First-principles data

According to HSE06, Ca on Ga's site next to Mn on Ga's site in wurtzite GaN (space group P63mc) (in its lowest form at each charge) (remark: not checked against measurements) has a change in formation energy at a hydrostatic volume change of -1.5% (charge 0) of 184 meV, a change in formation energy at a hydrostatic volume change of +1.5% (charge 0) of -182 meV, a change in formation energy at -2% biaxial strain in the (001) plane (charge 0) of 488 meV, a change in formation energy at +2% biaxial strain in the (001) plane (charge 0) of -540 meV, a change in formation energy at -1% strain under uniaxial stress along [100] in the most favourable orientation (charge 0) of 62 meV and a change in formation energy at +1% strain under uniaxial stress along [100] in the most favourable orientation (charge 0) of -121 meV. According to optB88-vdW//rev-vdW-DF2, Al(CH3CH(CH2)CH3)3 adsorbed on Al/Sc-terminated Al3Sc(111) precovered with 5.4 I per nm² (slab area 2.03 × 10⁻¹⁴ cm² per cell) (remark: the same calculation in rev-vdW-DF2 missed its lab check on clean surfaces; it binds differently on the clean surface) has a change in adsorption energy from the clean surface (positive if weaker) of 0.62 eV. At the r2SCAN+rVV10 on r2SCAN geometries level, an Zn atom inserted into amorphous Zr2Al2O7 (mean over the most stable site of each cell) (remark: not checked against measurements; a learned potential made the glass; charge or spin leaves the guest in some cells) shows a transition level above valence band (+2/0) of 3.21 eV. According to HSE06, an interstitial Ar atom (Ar_i) in ordered Ga0.25Al0.75P (space group P-43m) (alloy with an ordered atomic arrangement) has a distance from the Ar atom to its nearest neighbour, Ga (charge +2) of 2.50 Å and a distance from the Ar atom to its nearest neighbour, Al (charge 0) of 2.50 Å. At the rev-vdW-DF2 level, a bilayer of GaSe-type GaInSe2 (Se-Ga-In-Se from the bottom) in AbbA AbbA stacking (stacking written from the bottom layer up, anion sites capitalized) (remark: not checked against measurements) shows an electrostatic potential step (vacuum above minus below) of -332.0 mV. At the PBE0-D3(BJ) on r2SCAN+rVV10 geometries level, the reaction Sn-O + NH3 → Sn-NH2 + H-O of one molecule with one Sn-O bond in ZnSnO3 in non-crystalline form (at one 1.96 Å bond chosen for a low-energy saddle point, where the Sn under attack has 5 O neighbours and the leaving O has 1 Sn and 2 Zn, its other bonds lying at 110° and 112° to this one) (remark: a learned potential made the glass; the attacked bond doesn't fully break; a higher saddle may lie on the way) shows a computed gap of the cell at Γ (at the transition state) of 3.09 eV. According to rev-vdW-DF2, outward C migration at ferromagnetic Co(0001) (θ_C = 2.1 nm⁻², IS: lowest subsurface minimum at depth ≤ 2.15 Å, FS: lowest on-surface minimum) (remark: this method missed its lab check) has an overall barrier (without zero-point energy) of 1.10 eV, a zero-point correction to the barrier of -0.02 eV and a rate prefactor (300 °C) of 8.1e+12 s⁻¹. According to r2SCAN, O on As's site in zinc-blende AlAs (space group F-43m) (charge -1, Cs symmetry, local vibrational mode: the highest of 8) has a harmonic wavenumber of 593 cm-1, a harmonic wavenumber (64-site cell, one k-point) of 591 cm-1 and a harmonic wavenumber (¹⁸O in place of ¹⁶O at the defect's O) of 567 cm-1. At the DD-PBE0 on HSE06 geometries level, interstitial Mn in diamond-cubic Ge (space group Fd-3m) (at the measured lattice, charge +1, spin 2, about C3v symmetry, nucleus: Ge with 4 Ge at 2.44 to 2.45 Å, 6.32 Å from the atom with the most spin, mean of 6 alike) shows a net spin on the atom (in its Voronoi cell) of -0.002 electrons. According to PBEsol on rescaled r2SCAN geometries, N_i migration in Ti5Si3 (space group P6_3/mcm) (remark: not checked against measurements) has a migration barrier for diffusion along [001] (without zero-point energy) of 3.25 eV and a migration barrier for diffusion along [001] (with zero-point energy from r2SCAN) of 3.24 eV. At the ωB97M-V//ωB97X-D3(BJ) level, the reactant complex of the gas-phase abstraction Ir(Me-amd)(CO)2 + OH → Ir(CH3NC(CH3)NCH2)(CO)2 + H2O (doublet; Me-amd: N,N'-dimethylacetamidinate) (remark: not checked against measurements) shows an enthalpy at 298 K relative to the separated reactants of -124.0 kJ/mol. At the HSE06 ΔSCF on r2SCAN+rVV10 geometries level, an N atom (bonded to 2 C and Hf; accepting an H bond from N; one of 3 alike) of intact adsorbed Hf(NMe2)4 on AlN(10-10) surface with every topmost Al capped by one NH2 and every topmost N by one H (adsorbed at a surface density of 1.08 × 10¹⁴ per cm²) (remark: not checked against measurements) shows a core-level N 1s binding-energy shift (relative to N bonded to 2 C and Hf in gaseous Hf(NMe2)4) of -1.45 eV. According to r2SCAN+rVV10, Zn/Zr co-substituted AlN in the layered hexagonal phase, kept flat, with cation-site fractions of 8.33% and 8.33%, respectively (0% biaxial strain relative to the wurtzite phase's (0001) plane, one Al40Zn4Zr4N48 SQS cell) (remark: not checked against measurements) has an energy relative to the wurtzite film of 357.0 meV per formula unit. At the ωB97M-V//ωB97X-D3(BJ) level, the product complex of the gas-phase protolysis Ni(EtCp)2 + HI → Ni(EtCp)I + EtCpH (triplet; EtCpH: 1-ethylcyclopentadiene) (remark: not checked against measurements) shows an enthalpy at 298 K relative to the separated reactants of -56.5 kJ/mol. According to PBEsol ΔSCF on r2SCAN+rVV10 geometries, an O atom (bonded to C, and to Zr of the surface) of intact adsorbed tBuCOOH on hydroxyl-covered monoclinic ZrO2(-111) with a bridging OH density of 4.5 × 10¹⁴ cm⁻² (adsorbed at a surface density of 0.75 × 10¹⁴ per cm²) (remark: not checked against measurements; at best metastable, as a reacted form is lower) has a core-level O 1s binding-energy shift (relative to O bonded to C in gaseous tBuCOOH) of -0.76 eV. At the HSE06 (relaxed in HSE06) level, O interstitial in amorphous In-Ga-Zn-O (In:Ga:Zn = 3:2:1) (where it rests as peroxide at charge 0, bond lengths O–In 2.28, 2.43, 2.49 Å on one oxygen end and O–In 2.14, 2.20, 2.43 Å on the other) (remark: a learned potential made the glass; not checked against measurements, and a related check on crystals missed; the RPA puts such levels lower in energy; one site in one model) shows a transition level below conduction band (0/-2) of 1.40 eV.